Computed values

formula & space group & system & method & result \\
\hline
GeSi5 & R3 & - & HSE06 hybrid DFT & calculated maximum gap around the Fermi energy 0.927 eV; calculated HOMO-LUMO gap 0.927 eV \\
trigonal Zr$_2$TiNb$_3$N$_6$ & P3m1, trigonal & neutral vacancy on the N sublattice (site 5 of 6), 48-atom cell & DFT (PBEsol) & electronic density of states near the Fermi level (within about 0.4 eV) 0.371 states/eV per atom \\
orthorhombic La$_5$IrGa$_2$ & Pbam, orthorhombic & (010) surface, 6.0 Å film & DFT (PBEsol) & electronic density of states near the Fermi level (within about 0.2 eV) 1.155 states/eV per atom \\
tetragonal MnGa$_2$O$_4$ & I$\bar{4}$, tetragonal & neutral vacancy on the Mn sublattice, 35-atom cell & PBEsol+DMFT & maximum dynamically screened moment of a d shell in the paramagnetic state 4.825 μB; max. instantaneous d moment 4.842 μB \\